Relaxed structures from a DFT study of Nb at the Σ3 (112)[1-10] symmetric tilt grain boundary in fcc Rh

They can include metastable forms and reference structures, such as a clean host or a free molecule. Learned potentials proposed many of the starting structures, and made any amorphous part.

A periodic cell (NbRh127), relaxed in r2SCAN with the first 24 atoms held:
128
Lattice="5.3749 6.5829 0 -5.3749 6.5829 0 0 0 25.2378" pbc="T T T"
Rh 0.672 1.58 0.533
Rh -2.016 8.163 0.533
Rh 0.672 8.163 0.533
Rh 3.359 8.163 0.533
Rh -3.359 6.036 1.347
Rh -0.672 6.036 1.347
Rh 2.016 6.036 1.347
Rh 4.703 6.036 1.347
Rh -2.016 3.812 1.971
Rh 0.672 3.812 1.971
Rh -2.016 10.395 1.971
Rh 0.672 10.395 1.971
Rh -4.703 7.104 23.267
Rh -2.016 7.104 23.267
Rh 0.672 7.104 23.267
Rh 3.359 7.104 23.267
Rh -0.672 2.744 23.891
Rh 2.016 2.744 23.891
Rh -0.672 9.327 23.891
Rh 2.016 9.327 23.891
Rh -2.016 4.871 24.705
Rh 0.672 4.871 24.705
Rh 3.359 4.871 24.705
Rh 0.672 11.454 24.705
Rh -0.672 1.649 2.813
Rh -3.361 8.234 2.814
Rh -0.672 8.234 2.811
Rh 2.018 8.233 2.814
Rh -4.706 6.031 3.641
Rh -2.016 6.032 3.64
Rh 0.672 6.031 3.639
Rh 3.362 6.031 3.641
Rh -0.673 3.842 4.333
Rh 2.016 3.843 4.33
Rh -0.673 10.43 4.335
Rh 2.013 10.426 4.331
Rh -2.016 8.245 5.145
Rh 0.671 8.245 5.145
Rh 0.671 1.659 5.15
Rh 3.359 8.241 5.151
Rh -3.349 6.056 5.927
Rh -0.673 6.057 5.948
Rh 2.002 6.056 5.926
Rh 4.702 6.058 5.96
Rh -2.019 3.854 6.659
Rh 0.676 3.854 6.659
Rh -2.011 10.441 6.658
Rh 0.668 10.441 6.658
Rh -0.673 1.661 7.475
Rh -3.361 8.25 7.472
Rh -0.673 8.234 7.463
Rh 2.015 8.25 7.472
Rh -4.72 6.073 8.303
Rh -2.021 6.068 8.271
Rh 0.677 6.068 8.271
Rh 3.376 6.073 8.303
Rh -0.674 3.887 8.96
Rh 2.034 3.904 8.955
Rh -0.673 10.464 8.974
Rh 1.995 10.487 8.955
Rh 0.67 1.682 9.803
Rh -2.02 8.25 9.802
Rh 0.673 8.251 9.801
Rh 3.359 8.265 9.803
Rh -3.377 6.076 10.639
Rh 2.031 6.075 10.64
Rh -0.673 6.092 10.655
Nb 4.701 6.161 10.802
Rh -2.028 3.877 11.242
Rh 0.681 3.878 11.241
Rh -2.024 10.426 11.25
Rh 0.676 10.425 11.25
Rh -0.674 1.827 12.129
Rh -3.378 8.302 12.098
Rh -0.674 8.314 12.087
Rh 2.029 8.301 12.097
Rh -3.369 4.959 13.16
Rh -0.675 4.961 13.157
Rh 2.019 4.959 13.161
Rh -0.674 11.503 13.193
Rh -4.71 7.084 13.937
Rh -2.017 7.094 13.949
Rh 0.67 7.094 13.949
Rh 3.363 7.083 13.937
Rh -0.674 2.732 14.631
Rh 2.014 2.73 14.607
Rh -0.674 9.287 14.63
Rh 2.013 9.313 14.606
Rh -2.02 4.904 15.438
Rh 0.672 4.904 15.438
Rh 3.355 4.898 15.451
Rh 0.672 11.481 15.451
Rh 4.702 7.111 16.247
Rh -3.362 7.112 16.257
Rh -0.673 7.105 16.26
Rh 2.016 7.112 16.257
Rh -2.019 2.719 16.967
Rh 0.672 2.719 16.967
Rh -2.017 9.299 16.969
Rh 0.671 9.299 16.969
Rh -3.359 4.912 17.776
Rh -0.674 4.912 17.772
Rh 2.012 4.912 17.776
Rh -0.673 11.495 17.776
Rh -4.704 7.104 18.569
Rh -2.017 7.105 18.571
Rh 0.672 7.105 18.571
Rh 3.359 7.104 18.569
Rh -0.673 2.727 19.291
Rh 2.014 2.727 19.292
Rh -0.673 9.309 19.293
Rh 2.015 9.309 19.293
Rh -2.016 4.921 20.092
Rh 0.671 4.921 20.091
Rh 3.359 4.922 20.092
Rh 0.671 11.505 20.092
Rh -3.36 7.112 20.902
Rh -0.672 7.113 20.9
Rh 2.015 7.112 20.902
Rh 4.702 7.112 20.901
Rh -2.016 2.719 21.598
Rh 0.671 2.718 21.598
Rh -2.016 9.301 21.598
Rh 0.671 9.301 21.598
Rh -3.359 4.931 22.424
Rh -0.672 4.931 22.424
Rh 2.015 4.93 22.424
Rh -0.672 11.515 22.424

A periodic cell (NbRh127), relaxed in r2SCAN with the first 24 atoms held:
128
Lattice="5.3749 6.5829 0 -5.3749 6.5829 0 0 0 25.2378" pbc="T T T"
Rh 0.672 1.58 0.533
Rh -2.016 8.163 0.533
Rh 0.672 8.163 0.533
Rh 3.359 8.163 0.533
Rh -3.359 6.036 1.347
Rh -0.672 6.036 1.347
Rh 2.016 6.036 1.347
Rh 4.703 6.036 1.347
Rh -2.016 3.812 1.971
Rh 0.672 3.812 1.971
Rh -2.016 10.395 1.971
Rh 0.672 10.395 1.971
Rh -4.703 7.104 23.267
Rh -2.016 7.104 23.267
Rh 0.672 7.104 23.267
Rh 3.359 7.104 23.267
Rh -0.672 2.744 23.891
Rh 2.016 2.744 23.891
Rh -0.672 9.327 23.891
Rh 2.016 9.327 23.891
Rh -2.016 4.871 24.705
Rh 0.672 4.871 24.705
Rh 3.359 4.871 24.705
Rh 0.672 11.454 24.705
Rh -0.673 1.64 2.813
Rh -3.359 8.225 2.814
Rh -0.672 8.225 2.814
Rh 2.015 8.224 2.813
Rh -4.706 6.014 3.64
Rh -2.016 6.017 3.638
Rh 0.674 6.014 3.64
Rh 3.359 6.012 3.64
Rh -0.674 3.826 4.332
Rh 2.017 3.825 4.335
Rh -0.676 10.408 4.335
Rh 2.015 10.409 4.332
Rh 0.672 1.634 5.144
Rh 0.67 8.217 5.144
Rh 3.359 8.219 5.147
Rh -2.017 8.223 5.151
Rh -3.362 6.028 5.944
Rh -0.673 6.028 5.944
Rh 2.014 6.023 5.951
Rh 4.7 6.024 5.951
Rh 0.661 3.823 6.642
Rh 0.682 10.406 6.642
Rh -2.016 3.821 6.668
Rh -2.015 10.408 6.68
Rh -0.671 1.627 7.466
Rh -3.36 8.215 7.463
Rh -0.674 8.215 7.463
Rh 2.011 8.21 7.466
Rh -4.705 6.02 8.278
Rh -2.016 5.99 8.256
Rh 0.672 6.02 8.279
Rh 3.358 6.013 8.287
Rh -0.669 3.826 8.975
Rh 2.022 3.836 9.016
Rh -0.683 10.419 9.016
Rh 2.008 10.409 8.976
Rh 0.682 1.644 9.79
Rh -2.018 8.199 9.786
Rh 0.658 8.226 9.79
Rh 3.357 8.207 9.805
Rh -3.359 6.019 10.614
Rh -0.675 6.018 10.614
Rh 2.016 6.043 10.64
Rh 4.7 6.044 10.639
Rh -2.017 3.815 11.29
Rh 0.656 3.808 11.297
Rh 0.684 10.392 11.298
Nb -2.017 10.347 11.361
Rh -0.68 1.683 12.088
Rh -3.388 8.219 12.063
Rh -0.649 8.219 12.063
Rh 2.019 8.265 12.089
Rh -3.368 5.026 13.154
Rh -0.669 5.026 13.154
Rh 2.023 5.045 13.162
Rh -0.685 11.628 13.162
Rh -2.017 7.144 13.977
Rh 3.357 7.149 13.989
Rh -4.698 7.161 14.005
Rh 0.664 7.16 14.005
Rh -0.673 2.794 14.59
Rh 2.02 2.791 14.575
Rh -0.68 9.374 14.576
Rh 2.013 9.377 14.59
Rh 3.357 4.949 15.439
Rh -2.017 4.954 15.435
Rh 0.662 4.956 15.451
Rh 0.678 11.539 15.451
Rh -3.357 7.161 16.28
Rh -0.677 7.162 16.28
Rh 2.013 7.16 16.28
Rh 4.702 7.159 16.28
Rh -2.017 2.764 16.956
Rh 0.673 2.764 16.956
Rh -2.017 9.35 16.954
Rh 0.668 9.346 16.956
Rh -3.361 4.947 17.774
Rh -0.674 4.947 17.774
Rh 2.014 4.948 17.775
Rh -0.674 11.531 17.775
Rh -4.704 7.136 18.584
Rh -2.016 7.138 18.585
Rh 0.671 7.135 18.584
Rh 3.359 7.136 18.58
Rh -0.673 2.755 19.287
Rh 2.014 2.756 19.286
Rh -0.673 9.338 19.287
Rh 2.014 9.338 19.287
Rh -2.016 4.944 20.089
Rh 0.671 4.943 20.094
Rh 3.359 4.944 20.093
Rh 0.672 11.526 20.094
Rh -3.36 7.13 20.908
Rh -0.673 7.13 20.908
Rh 2.015 7.13 20.907
Rh 4.703 7.13 20.908
Rh -2.016 2.735 21.595
Rh 0.671 2.734 21.595
Rh -2.016 9.318 21.596
Rh 0.671 9.317 21.596
Rh -3.359 4.938 22.425
Rh -0.672 4.939 22.424
Rh 2.015 4.938 22.425
Rh -0.672 11.521 22.425

A periodic cell (NbRh127), relaxed in r2SCAN with the first 24 atoms held:
128
Lattice="5.3749 6.5829 0 -5.3749 6.5829 0 0 0 25.2378" pbc="T T T"
Rh 0.672 1.58 0.533
Rh -2.016 8.163 0.533
Rh 0.672 8.163 0.533
Rh 3.359 8.163 0.533
Rh -3.359 6.036 1.347
Rh -0.672 6.036 1.347
Rh 2.016 6.036 1.347
Rh 4.703 6.036 1.347
Rh -2.016 3.812 1.971
Rh 0.672 3.812 1.971
Rh -2.016 10.395 1.971
Rh 0.672 10.395 1.971
Rh -4.703 7.104 23.267
Rh -2.016 7.104 23.267
Rh 0.672 7.104 23.267
Rh 3.359 7.104 23.267
Rh -0.672 2.744 23.891
Rh 2.016 2.744 23.891
Rh -0.672 9.327 23.891
Rh 2.016 9.327 23.891
Rh -2.016 4.871 24.705
Rh 0.672 4.871 24.705
Rh 3.359 4.871 24.705
Rh 0.672 11.454 24.705
Rh -0.672 1.645 2.818
Rh -3.36 8.227 2.812
Rh -0.672 8.228 2.811
Rh 2.016 8.227 2.812
Rh -4.704 6.022 3.643
Rh -2.015 6.023 3.641
Rh 0.671 6.023 3.641
Rh 3.36 6.022 3.643
Rh -0.673 3.838 4.329
Rh 2.016 3.836 4.328
Rh -0.673 10.417 4.33
Rh 2.013 10.418 4.328
Rh 0.672 1.647 5.142
Rh -2.015 8.233 5.141
Rh 0.67 8.233 5.142
Rh 3.358 8.23 5.141
Rh -3.361 6.039 5.949
Rh 2.014 6.039 5.949
Rh -0.673 6.045 5.952
Rh 4.702 6.041 5.957
Rh -2.015 3.841 6.65
Rh 0.671 3.841 6.65
Rh -2.016 10.42 6.663
Rh 0.672 10.42 6.662
Rh -3.374 8.233 7.44
Rh 2.027 8.233 7.44
Rh -0.674 1.646 7.461
Rh -0.673 8.233 7.463
Rh -4.697 6.047 8.286
Rh -2.011 6.048 8.28
Rh 0.667 6.048 8.28
Rh 3.353 6.047 8.286
Rh -0.673 3.833 8.949
Rh 2.009 3.86 8.963
Rh -0.673 10.435 8.971
Rh 2.019 10.442 8.963
Rh 0.673 1.658 9.798
Rh -2.017 8.236 9.803
Rh 0.67 8.236 9.802
Rh 3.355 8.241 9.799
Rh -3.34 6.103 10.649
Rh -0.673 6.078 10.644
Rh 1.994 6.102 10.649
Rh 4.702 6.075 10.645
Rh -2.015 3.853 11.256
Rh 0.668 3.852 11.257
Rh -2.01 10.431 11.254
Rh 0.664 10.432 11.253
Rh -0.674 1.723 12.088
Rh -3.372 8.313 12.092
Nb -0.673 8.313 12.13
Rh 2.024 8.314 12.093
Rh -0.675 5.009 13.147
Rh -3.366 4.987 13.153
Rh 2.016 4.987 13.153
Rh -0.675 11.566 13.161
Rh -4.704 7.118 13.964
Rh -2.04 7.112 13.967
Rh 0.694 7.111 13.967
Rh 3.357 7.118 13.964
Rh -0.674 2.761 14.59
Rh 2.013 2.761 14.601
Rh 2.014 9.344 14.6
Rh -0.674 9.358 14.642
Rh -2.012 4.925 15.442
Rh 0.664 4.925 15.442
Rh 3.354 4.928 15.445
Rh 0.673 11.511 15.445
Rh -3.368 7.139 16.286
Rh -0.673 7.14 16.261
Rh 2.021 7.139 16.286
Rh 4.701 7.135 16.264
Rh -2.015 2.742 16.96
Rh 0.668 2.742 16.96
Rh -2.025 9.319 16.978
Rh 0.678 9.318 16.978
Rh -3.359 4.929 17.776
Rh -0.674 4.932 17.772
Rh 2.011 4.929 17.776
Rh -0.674 11.512 17.775
Rh -4.705 7.122 18.576
Rh -2.015 7.122 18.58
Rh 0.67 7.122 18.581
Rh 3.359 7.122 18.576
Rh -0.673 2.743 19.292
Rh 2.011 2.742 19.295
Rh -0.674 9.325 19.296
Rh 2.016 9.325 19.295
Rh -2.016 4.933 20.093
Rh 0.67 4.933 20.093
Rh 3.358 4.933 20.093
Rh 0.671 11.516 20.093
Rh -3.361 7.121 20.907
Rh -0.672 7.122 20.907
Rh 2.015 7.121 20.906
Rh 4.702 7.122 20.9
Rh -2.015 2.726 21.599
Rh 0.671 2.726 21.599
Rh -2.017 9.31 21.599
Rh 0.672 9.31 21.599
Rh -3.36 4.934 22.425
Rh -0.672 4.935 22.425
Rh 2.016 4.935 22.425
Rh -0.672 11.519 22.424

A periodic cell (NbRh127), relaxed in r2SCAN with the first 24 atoms held:
128
Lattice="5.3749 6.5829 0 -5.3749 6.5829 0 0 0 25.2378" pbc="T T T"
Rh 0.672 1.58 0.533
Rh -2.016 8.163 0.533
Rh 0.672 8.163 0.533
Rh 3.359 8.163 0.533
Rh -3.359 6.036 1.347
Rh -0.672 6.036 1.347
Rh 2.016 6.036 1.347
Rh 4.703 6.036 1.347
Rh -2.016 3.812 1.971
Rh 0.672 3.812 1.971
Rh -2.016 10.395 1.971
Rh 0.672 10.395 1.971
Rh -4.703 7.104 23.267
Rh -2.016 7.104 23.267
Rh 0.672 7.104 23.267
Rh 3.359 7.104 23.267
Rh -0.672 2.744 23.891
Rh 2.016 2.744 23.891
Rh -0.672 9.327 23.891
Rh 2.016 9.327 23.891
Rh -2.016 4.871 24.705
Rh 0.672 4.871 24.705
Rh 3.359 4.871 24.705
Rh 0.672 11.454 24.705
Rh -0.673 1.646 2.819
Rh -3.359 8.222 2.813
Rh -0.672 8.231 2.818
Rh 2.014 8.222 2.814
Rh -4.703 6.017 3.647
Rh -2.015 6.02 3.641
Rh 0.671 6.02 3.641
Rh 3.358 6.016 3.647
Rh -0.673 3.829 4.342
Rh 2 3.827 4.309
Rh -0.673 10.414 4.339
Rh 2.028 10.411 4.309
Rh -2.014 8.224 5.148
Rh 0.668 8.224 5.148
Rh 0.675 1.64 5.153
Rh 3.355 8.223 5.153
Rh -0.674 6.003 5.938
Rh -3.358 6.035 5.956
Rh 2.01 6.035 5.956
Rh 4.701 6.024 5.956
Rh -2.019 3.826 6.672
Rh 0.674 3.826 6.671
Rh -2.014 10.414 6.672
Rh 0.668 10.415 6.672
Rh -0.674 1.634 7.475
Rh -3.344 8.241 7.463
Rh -0.674 8.222 7.476
Rh 1.997 8.242 7.463
Rh -4.704 6.028 8.292
Rh -2.019 6.023 8.283
Rh 0.674 6.023 8.283
Rh 3.358 6.028 8.291
Rh -0.674 3.834 8.988
Rh 2.011 3.835 8.989
Nb -0.674 10.428 9.009
Rh 2.016 10.419 8.989
Rh 0.67 1.625 9.81
Rh -2.019 8.201 9.804
Rh 0.671 8.2 9.803
Rh 3.357 8.208 9.809
Rh -0.674 6.028 10.636
Rh -3.382 6.013 10.658
Rh 2.034 6.013 10.657
Rh 4.701 6.044 10.663
Rh -2.02 3.814 11.295
Rh 0.673 3.814 11.294
Rh -2.013 10.372 11.311
Rh 0.666 10.372 11.31
Rh -0.675 1.716 12.107
Rh -3.373 8.255 12.089
Rh -0.674 8.255 12.083
Rh 2.025 8.255 12.088
Rh -3.355 5.026 13.164
Rh -0.675 5.014 13.156
Rh 2.005 5.026 13.164
Rh -0.675 11.595 13.164
Rh -4.709 7.133 13.985
Rh -2.017 7.135 13.981
Rh 0.67 7.136 13.981
Rh 3.362 7.133 13.985
Rh -0.674 2.78 14.598
Rh 2.013 2.779 14.59
Rh -0.675 9.357 14.587
Rh 2.013 9.361 14.591
Rh -2.017 4.944 15.441
Rh 0.669 4.944 15.441
Rh 3.356 4.941 15.442
Rh 0.671 11.524 15.441
Rh -0.674 7.15 16.273
Rh 4.701 7.149 16.274
Rh -3.361 7.15 16.273
Rh 2.014 7.15 16.273
Rh -2.017 2.755 16.959
Rh 0.67 2.755 16.958
Rh -2.018 9.337 16.958
Rh 0.67 9.336 16.958
Rh -3.361 4.941 17.773
Rh -0.673 4.941 17.774
Rh 2.014 4.941 17.773
Rh -0.674 11.523 17.773
Rh -4.704 7.13 18.579
Rh -2.017 7.13 18.579
Rh 0.671 7.13 18.579
Rh 3.359 7.13 18.58
Rh 2.014 2.75 19.287
Rh -0.674 2.751 19.287
Rh -0.674 9.332 19.286
Rh 2.013 9.333 19.287
Rh -2.017 4.94 20.093
Rh 0.672 4.94 20.093
Rh 3.359 4.939 20.092
Rh 0.671 11.522 20.092
Rh -3.36 7.127 20.907
Rh -0.673 7.127 20.906
Rh 2.015 7.127 20.907
Rh 4.702 7.127 20.905
Rh -2.016 2.731 21.595
Rh 0.671 2.731 21.595
Rh -2.016 9.314 21.596
Rh 0.671 9.314 21.596
Rh -3.359 4.937 22.424
Rh -0.672 4.937 22.425
Rh 2.016 4.937 22.424
Rh -0.672 11.519 22.424

A periodic cell (NbRh127), relaxed in r2SCAN with the first 24 atoms held:
128
Lattice="5.3749 6.5829 0 -5.3749 6.5829 0 0 0 25.2378" pbc="T T T"
Rh 0.672 1.58 0.533
Rh -2.016 8.163 0.533
Rh 0.672 8.163 0.533
Rh 3.359 8.163 0.533
Rh -3.359 6.036 1.347
Rh -0.672 6.036 1.347
Rh 2.016 6.036 1.347
Rh 4.703 6.036 1.347
Rh -2.016 3.812 1.971
Rh 0.672 3.812 1.971
Rh -2.016 10.395 1.971
Rh 0.672 10.395 1.971
Rh -4.703 7.104 23.267
Rh -2.016 7.104 23.267
Rh 0.672 7.104 23.267
Rh 3.359 7.104 23.267
Rh -0.672 2.744 23.891
Rh 2.016 2.744 23.891
Rh -0.672 9.327 23.891
Rh 2.016 9.327 23.891
Rh -2.016 4.871 24.705
Rh 0.672 4.871 24.705
Rh 3.359 4.871 24.705
Rh 0.672 11.454 24.705
Rh -0.673 1.645 2.81
Rh -3.359 8.229 2.812
Rh -0.673 8.23 2.812
Rh 2.016 8.227 2.81
Rh -4.702 6.02 3.642
Rh -2.016 6.026 3.645
Rh 0.67 6.021 3.642
Rh 3.359 6.024 3.647
Rh -0.675 3.837 4.329
Rh 2.014 3.834 4.337
Rh -0.673 10.417 4.337
Rh 2.016 10.42 4.329
Rh 0.66 1.65 5.124
Rh -2.017 8.232 5.147
Rh 0.682 8.233 5.124
Rh 3.358 8.228 5.147
Rh -3.358 6.042 5.951
Rh -0.677 6.041 5.951
Rh 2.009 6.041 5.958
Rh 4.706 6.041 5.958
Rh -2.016 3.814 6.652
Rh 0.669 3.842 6.662
Rh -2.016 10.414 6.671
Rh 0.675 10.424 6.662
Rh -0.672 1.649 7.469
Rh -3.359 8.233 7.473
Rh -0.675 8.233 7.473
Rh 2.012 8.232 7.469
Rh -2.016 6.048 8.296
Rh 3.359 6.049 8.293
Rh -4.685 6.069 8.279
Rh 0.653 6.069 8.279
Rh -0.673 3.858 8.972
Rh 2.013 3.856 8.972
Rh -0.673 10.439 8.972
Rh 2.013 10.441 8.972
Rh 0.672 1.652 9.811
Nb -2.018 8.225 9.845
Rh 0.668 8.236 9.811
Rh 3.357 8.234 9.811
Rh 2.006 6.073 10.65
Rh -3.366 6.062 10.653
Rh -0.67 6.062 10.652
Rh 4.708 6.074 10.651
Rh -2.018 3.837 11.263
Rh 0.685 3.823 11.275
Rh 0.655 10.406 11.274
Rh -2.017 10.46 11.257
Rh -0.675 1.717 12.098
Rh -3.376 8.338 12.116
Rh -0.659 8.338 12.115
Rh 2.015 8.3 12.098
Rh -3.361 4.984 13.154
Rh -0.676 4.984 13.154
Rh 2.01 4.98 13.166
Rh -0.672 11.563 13.166
Rh -4.71 7.104 13.973
Rh -2.017 7.118 13.952
Rh 0.675 7.104 13.973
Rh 3.357 7.108 13.963
Rh -0.674 2.753 14.599
Rh 2.013 2.756 14.623
Rh -0.674 9.338 14.623
Rh 2.013 9.335 14.599
Rh -2.018 4.926 15.437
Rh 0.664 4.919 15.446
Rh 3.357 4.923 15.445
Rh 0.675 11.501 15.446
Rh -3.36 7.131 16.263
Rh -0.675 7.131 16.263
Rh 2.014 7.13 16.264
Rh 4.701 7.13 16.264
Rh -2.017 2.737 16.961
Rh 0.669 2.736 16.965
Rh -2.018 9.319 16.972
Rh 0.671 9.318 16.964
Rh -3.361 4.926 17.773
Rh -0.674 4.926 17.773
Rh 2.013 4.926 17.775
Rh -0.673 11.509 17.775
Rh -4.704 7.118 18.574
Rh -2.017 7.117 18.575
Rh 0.671 7.118 18.574
Rh 3.358 7.118 18.574
Rh -0.675 2.738 19.29
Rh 2.013 2.738 19.291
Rh -0.673 9.321 19.291
Rh 2.015 9.321 19.291
Rh -2.016 4.93 20.091
Rh 0.67 4.93 20.093
Rh 3.358 4.931 20.092
Rh 0.672 11.513 20.092
Rh -3.36 7.12 20.904
Rh -0.672 7.12 20.904
Rh 2.014 7.12 20.903
Rh 4.703 7.12 20.903
Rh -2.016 2.725 21.598
Rh 0.67 2.725 21.598
Rh -2.016 9.309 21.596
Rh 0.672 9.308 21.598
Rh -3.36 4.934 22.424
Rh -0.672 4.935 22.424
Rh 2.015 4.934 22.424
Rh -0.672 11.517 22.424

A slab (NbRh127), relaxed in r2SCAN with the first 24 atoms held:
128
Lattice="5.3749 6.5829 0 -5.3749 6.5829 0 0 0 36.99" pbc="T T F"
Rh -4.706 7.118 16.522
Rh -2.018 7.118 16.522
Rh 0.669 7.118 16.522
Rh 3.356 7.118 16.522
Rh -0.675 2.756 17.149
Rh 2.013 2.756 17.149
Rh -0.675 9.339 17.149
Rh 2.013 9.339 17.149
Rh -2.019 4.884 17.958
Rh 0.669 4.884 17.958
Rh 3.357 4.884 17.958
Rh 0.669 11.467 17.958
Rh 0.669 1.593 19.028
Rh -2.018 8.175 19.028
Rh 0.669 8.175 19.028
Rh 3.356 8.175 19.028
Rh -3.362 6.047 19.837
Rh -0.675 6.047 19.837
Rh 2.013 6.048 19.837
Rh 4.7 6.047 19.837
Rh -2.019 3.826 20.464
Rh 0.669 3.826 20.464
Rh -2.018 10.409 20.464
Rh 0.669 10.409 20.464
Rh -3.363 5.002 6.496
Rh -0.676 5.002 6.496
Rh 2.012 5.002 6.496
Rh -0.676 11.585 6.496
Rh -4.708 7.144 7.215
Rh -2.021 7.144 7.215
Rh 0.667 7.144 7.215
Rh 3.354 7.144 7.215
Rh -0.676 2.735 7.86
Rh 2.011 2.735 7.86
Rh -0.676 9.318 7.86
Rh 2.011 9.318 7.86
Rh -2.019 4.939 8.713
Rh 0.668 4.939 8.713
Rh 3.355 4.939 8.713
Rh 0.668 11.522 8.713
Rh -3.364 7.162 9.509
Rh -0.676 7.162 9.509
Rh 2.011 7.162 9.509
Rh 4.699 7.162 9.509
Rh -2.019 2.761 10.22
Rh 0.669 2.761 10.22
Rh -2.019 9.343 10.22
Rh 0.669 9.343 10.22
Rh -3.362 4.942 11.011
Rh -0.675 4.942 11.011
Rh 2.013 4.942 11.011
Rh -0.675 11.524 11.011
Rh -4.706 7.134 11.807
Rh -2.019 7.134 11.808
Rh 0.669 7.134 11.807
Rh 3.356 7.134 11.808
Rh -0.675 2.757 12.543
Rh 2.013 2.757 12.543
Rh -0.675 9.34 12.543
Rh 2.013 9.34 12.543
Rh -2.019 4.953 13.348
Rh 0.669 4.953 13.348
Rh 3.356 4.953 13.347
Rh 0.669 11.536 13.348
Rh -3.363 7.14 14.149
Rh -0.675 7.14 14.149
Rh 2.013 7.14 14.148
Rh 4.7 7.14 14.148
Rh -2.018 2.742 14.848
Rh 0.669 2.742 14.849
Rh -2.019 9.325 14.848
Rh 0.669 9.325 14.849
Rh -3.362 4.951 15.678
Rh -0.675 4.951 15.678
Rh 2.013 4.951 15.678
Rh -0.675 11.534 15.678
Rh -0.674 1.659 21.307
Rh -3.361 8.243 21.305
Rh -0.676 8.243 21.305
Rh 2.012 8.241 21.308
Rh -4.704 6.03 22.137
Rh -2.019 6.037 22.139
Rh 0.667 6.03 22.137
Rh 3.356 6.035 22.143
Rh 2.013 3.847 22.84
Rh -0.676 3.85 22.838
Rh -0.675 10.43 22.84
Rh 2.013 10.434 22.839
Rh 0.66 1.662 23.618
Rh -2.019 8.244 23.643
Rh 0.677 8.245 23.618
Rh 3.356 8.242 23.643
Rh -3.359 6.048 24.445
Rh -0.678 6.048 24.445
Rh 2.008 6.046 24.45
Rh 4.705 6.046 24.45
Rh -2.018 3.82 25.168
Rh 0.67 3.844 25.185
Rh -2.019 10.416 25.188
Rh 0.668 10.427 25.186
Rh -0.675 1.648 25.982
Rh -3.361 8.236 25.974
Rh -0.676 8.236 25.974
Rh 2.012 8.232 25.983
Rh -4.685 6.075 26.762
Rh -2.019 6.059 26.787
Rh 0.648 6.075 26.762
Rh 3.356 6.053 26.771
Rh -0.674 3.869 27.478
Rh 2.017 3.862 27.493
Rh -0.681 10.445 27.494
Rh 2.01 10.451 27.479
Rh 0.683 1.643 28.287
Rh 0.654 8.227 28.288
Rh 3.356 8.233 28.283
Nb -2.019 8.264 28.367
Rh -3.372 6.006 29.122
Rh -0.668 6.006 29.122
Rh 1.998 6.025 29.114
Rh 4.711 6.026 29.113
Rh -2.019 3.846 29.761
Rh 0.69 3.816 29.799
Rh 0.644 10.4 29.8
Rh -2.02 10.457 29.828
Rh -0.696 1.698 30.499
Rh -3.373 8.28 30.543
Rh -0.665 8.28 30.543
Rh 2.033 8.282 30.498
